First-principles data

DFT-r2SCAN predicts that RbCdSbBr2Cl4 in No. 5 (remark: doubtful) has a hole mass (harmonic mean over directions) of 4.319 m_e. DFT-PBEsol predicts that FrLaS2 in No. 194 (on the lattice of FrLuS2) (remark: without LO-TO splitting) has a top optical phonon of 315 cm-1. SevenNet-l3i5 (machine-learned potential) predicts that Be2Al2Si2P5N in P1 has a volume of 16.0 Å³/atom. DFT-PBEsol gives Ta2ZnAl in I4/mmm (remark: without LO-TO splitting) a top optical phonon of 320 cm-1. DFT-HSE06 predicts that CaC2-II in No. 15 has a calculated band gap of 3.23 eV. DD-RSH-CAM predicts that Rb2ZrCl2Br4 in C2/m (-1% uniaxial strain along [010]) has a calculated band gap of 5.63 eV. DFT-PBEsol predicts that TaRuNiAl in No. 216 has a Poisson's ratio (Hill average) of 0.407. r2SCAN+rVV10 gives Na5LiCl3Br3 in No. 1 a volume of 29.6 Å³/atom. DFT (LDA) predicts that Cu2SiSe2Te in No. 44 (on the lattice of Cu2GeSe2Te) (remark: doubtful: the gap is so narrow that the bands may be crossed or inverted) has a calculated smallest direct gap of 0.019 eV. DFT-r2SCAN predicts that Sc2IrCu in No. 225 has a density of states within about 0.2 eV of the Fermi level of 0.554 states/eV per atom and a mean Fermi velocity of 5.175 10⁵ m/s. rVV10 gives Ge2InSbSe5 in R3m (remark: doubtful: differences from other cells or methods may come from unequal k-meshes, smearings or other settings; without LO-TO splitting) a top optical phonon of 206 cm-1. mBJ predicts that AgLiCdSiS4 in No. 82 has a mean electron mass of 0.34 m_e. DFT-r2SCAN gives Zr3VCN in No. 44 (on the lattice of Ti3VCN) (remark: without LO-TO splitting) a top optical phonon of 861 cm-1. DFT-HSE06 predicts that CdGaSbTe in No. 160 has a calculated smallest direct gap of 0.603 eV. mBJ predicts that ZnIn2GeN4 in No. 121 has a calculated band gap of 1.54 eV. HISS predicts that CsZn4BiAs2 in P4/mmm (+2% uniaxial strain along [001]) (remark: doubtful) has a calculated band gap of 0.41 eV.